First-principles data

compound & space group & method & calculated Eg [eV] \\
\hline
Cd₃Nb₂Sb₂P₂ & Cmm2, #35 & LAK & 0.00 \\
Mo3Se2S4 & P1 & PBE+D3(BJ) & 0.76 \\